{"formula": "amorphous SiO2 with 4.1 OH/nm²", "case": "MoOCl4 adsorbed on a full inhibitor layer of acetic acid (bound by AcOH + OH* → C2H3O2* + H2O; 3.4 per nm²), less one molecule per cell,, cell footprint 1.45 nm², gas pressure set to 10 Pa", "xc": "transition-state theory on HSE06-D3(BJ)//r²SCAN+rVV10", "remark": "not checked against measurements; one patch of a glass that a learned potential made; the slab has a lower form; with estimated vibrations", "log10 of the equilibrium fractional coverage by the intact molecule at 400 °C, ignoring reactions": -6.1}
{"formula": "W(110) (clean surface)", "case": "HfI4 adsorbed on a full inhibitor layer of (dimethylamino)trimethylsilane (bound by SiMe3(NMe2) → SiC5H14N* + ½ H2; 2.0 per nm²), cell footprint 1.48 nm², gas pressure set to 10 Pa", "xc": "transition-state theory on optB88-vdW//r²SCAN+rVV10", "remark": "not checked against measurements; it binds more strongly between the inhibitors; with estimated vibrations", "log10 of the equilibrium fractional coverage by the intact molecule at 250 °C, ignoring reactions": -8.9}
{"formula": "Ru(0001) (clean surface)", "case": "Hf(NO3)4 adsorbed on a full inhibitor layer of acetic acid (bound by AcOH → C2H3O2* + ½ H2; 7.6 per nm²), cell footprint 1.57 nm², gas pressure set to 10 Pa", "xc": "transition-state theory on optB88-vdW//r²SCAN+rVV10", "remark": "not checked against measurements; the adsorbed precursor is ionized, so this holds only at about one per cell; with estimated vibrations", "log10 of the equilibrium fractional coverage by the intact molecule at 250 °C, ignoring reactions": -4.4}
{"formula": "TiN(111), with a full layer of O in the places of the next N, and H on one O in three", "case": "3-hexyne adsorbed, 0.93 nm² cell, gas at 10 Pa", "xc": "transition-state theory on optB88-vdW//r²SCAN+rVV10", "remark": "not checked against measurements", "log10 of the equilibrium fractional coverage by the intact molecule at 250 °C, ignoring reactions": -4.5}
{"formula": "amorphous Si3N4 with 4.3 NH2 and 4.3 NH per nm²", "case": "Mo(CO)6 adsorbed on a full inhibitor layer of HCOOH (bound by HCOOH + NH2* → CHO2* + NH3; 4.3 per nm²), less one molecule per cell,, 1.16 nm² cell, gas at 10 Pa", "xc": "transition-state theory on rev-vdW-DF2//r²SCAN+rVV10", "remark": "not checked against measurements; one patch of a glass that a learned potential made; the slab has a lower form; with estimated vibrations", "log10 of the equilibrium fractional coverage by the intact molecule at 250 °C, ignoring reactions": -8.1}
{"formula": "amorphous HfO2 with 6.7 OH/nm²", "case": "tricarbonyl(trimethylenemethane)ruthenium adsorbed on a full inhibitor layer of 3-hexyne (bound by hexyne + H* → C6H11*; 2.5 per nm²), cell footprint 1.19 nm², gas pressure set to 10 Pa", "xc": "transition-state theory on rev-vdW-DF2//r²SCAN+rVV10", "remark": "not checked against measurements; one patch of a glass that a learned potential made; with estimated vibrations", "log10 of the equilibrium fractional coverage by the intact molecule at 250 °C, ignoring reactions": -9.0}